1. alpha-VTeO₄ (P2₁/c, No. 14): r²SCAN+U+rVV10 μ_V 0.71 μB
2. TlCuMnTe2Se (P21/m): r²SCAN+rVV10 μ_Cu -0.05 μB, μ_Mn 3.74 μB, μ_Se -0.13 μB
3. Mn2O(PO4) (Pnnm): r²SCAN+U maximum integrated spin magnetization within an atomic sphere 4.02 μB, mean spin splitting ⟨ΔE_s⟩ of the filled bands (topmost 1 eV) 0.002 eV, average spin splitting within 1 eV above the conduction band minimum 0.003 eV
4. Zn-Ga-Sn compound Zn₂Ga₁₀Sn (Fmmm, No. 69): r2SCAN meta-GGA resistivity–mean free path product along the worst axis 11.0 ×10⁻¹⁶ Ω m²
5. palladium copper antimonide (PdCuSb₂) (P-3m1, No. 164): r2SCAN meta-GGA imaginary part of the interband dielectric function at 3 eV 7.4, imaginary part of the interband dielectric function at 5 eV 6.2
6. Zr-Pd-Al compound Zr₆PdAl₂ (P-62m, No. 189): r2SCAN meta-GGA real part of the relative permittivity at 633 nm 2.5, dielectric loss factor ε″ at 633 nm wavelength 26
7. CsLi2YI6 (P1): r²SCAN+rVV10 volume per atom 42.1 A^3/atom
8. CsV5Se8 (C2/m): r2SCAN meta-GGA magnetization 0.37 T, spin polarization of the density of states at the Fermi level 100 %
9. La2AgBi4 (P-4m2): r²SCAN+rVV10 450 nm reflectance 44 %, 550 nm reflectance 42 %, 633 nm reflectance 42 %, 650 nm reflectance 41 %
10. RbKSiSe₃ (C2/m, No. 12): r²SCAN+rVV10 shifted to the HSE06 gap direct absorption onset at α = 1 μm⁻¹ 3.52 eV, theoretical offset of the absorption onset above the band gap 0.64 eV, direct absorption onset at α = 10 μm⁻¹ 4.16 eV, coefficient of direct absorption for 589 nm light 0.00 per μm, ideal solar cell efficiency for a 0.5 μm thick absorber with direct absorption only 1.2 %
11. Ba-Ru-Ga compound BaRuGa₃ (Cm, No. 8): r2SCAN meta-GGA theoretical band gap 0.00 eV
12. barium indium ruthenium oxide (Ba₂InRuO₆) (P-3m1, No. 164): r2SCAN meta-GGA net magnetic moment μ 0.00 μB per atom
13. FeRh3Zn2 (P4/mmm): r2SCAN meta-GGA C11 291 GPa, C12 166 GPa, C13 157 GPa, C33 285 GPa, C44 115 GPa, C66 121 GPa
14. lanthanum scandium oxide (La₃ScO₆) (Cmc2₁, No. 36): r2SCAN meta-GGA CBM effective mass 1.40 mₑ
15. nalipoite (NaLi₂PO₄): r2SCAN meta-GGA CBM effective mass 0.58 mₑ
16. Fr₃Br₂F (Cmcm, No. 63): r²SCAN+rVV10 volume per atom 41.3 A^3/atom
17. C₁₂H₁₆BN₆NaS₃ (P-1, No. 2): r²SCAN+rVV10 modulus of rigidity 6.5 GPa, E 16.7 GPa, negative ratio of transverse to axial strain 0.28, crystal density 1.51 g/cc, K 12.2 GPa, universal elastic anisotropy index 2.4
18. C₁₀H₁₇Br₂N₃ (P2₁, No. 4): r²SCAN+rVV10 electron effective mass m_e* along the b direction 4.0 mₑ
19. cobalt rhodium sulfide (Co₂RhS₄) (Imma, No. 74): r2SCAN meta-GGA a-axis hole effective mass 0.83 mₑ, effective hole mass parallel to b 1.1 mₑ, hole mass parallel to the c-axis 1.8 mₑ
20. C₁₅H₁₆INO₃ (P2₁, No. 4): r²SCAN+rVV10 energy spacing of the two uppermost valence bands 0.00 eV
21. cadmium niobium oxide (Cd₂Nb₂O₇) (Ima2, No. 46): r2SCAN meta-GGA theoretical band gap 2.58 eV
22. Mg-Au-Zn compound MgAu₅Zn₂ (Fmm2, No. 42): r2SCAN meta-GGA bare intraband plasma frequency ħω_p 7.58 eV, unscreened plasma energy (minimum over polarisation directions) 7.26 eV, plasmonic quality factor −ε_1/ε_2 at 633 nm 2.2, percentage of solar radiation absorbed by an opaque slab 20 %, luminous transmittance of a 10 nm thick film 39 %, width of the hyperbolic frequency range 0.00 eV
23. La2Zn4InGa3 (P-4m2): r2SCAN meta-GGA DOS at E_F 0.28 per eV per atom
24. Ca₆As₂PN (P2₁/c, No. 14): HSE06 hybrid DFT theoretical minimum vertical gap between the valence and conduction bands 1.88 eV, theoretical fundamental gap including spin–orbit effects 1.87 eV